- Ti8Ta3C11 in I4/mmm: DFT (r2SCAN) density 7.64 g/cm³, energy above competing phases 24 meV/atom, cohesive energy 7.53 eV/atom, states at Fermi level 0.18 per eV per atom
- BiCdSbO6 in P4_2nm, No. 102: r²SCAN+rVV10 magnetic moment 0.00 μB per atom
- Sr7Sn23Sb2O32 in P1: DFT (r2SCAN) volume 18.8 Å³ per atom
- CsCa3Pt in P2_1/c, No. 14: DFT (r2SCAN) formation energy -0.43 eV per atom
- ZnGa2GeN4 in I-42m: an optimally tuned hybrid (PBE-based, with a spin-orbit correction) theoretical excess of the least direct gap over the band gap, by the optimally tuned hybrid 0.00 eV
- (110) ordered CdSn0.5Ge0.5N2 surface in I-4, No. 82: DFT (r2SCAN) surface energy 1.58 J/m²
- BaSnN2 in R-3m, No. 166: hybrid DFT (HSE06) theoretical least direct gap 1.87 eV, theoretical band gap with spin-orbit coupling 1.80 eV
- (100) Y3Ni8 surface in Im-3m, No. 229: DFT (r2SCAN) surface energy 1.65 J/m²
- HoInS2 in R-3m, No. 166: r²SCAN+rVV10 density 5.73 g/cm³, energy above competing phases 65 meV/atom
- (101) MgPt3In5Te surface in Fmm2, No. 42: DFT-PBEsol surface energy 0.82 J/m²
- Cu2CdSnSe2S2 in C2, No. 5, Ni substituting for Cu: the study of a defect (r²SCAN, along one configuration coordinate) room-temperature width of the acceptor's emission band 0.18 eV
- Zr5Ge4 in R3: DFT (r2SCAN) volume 20.4 Å³ per atom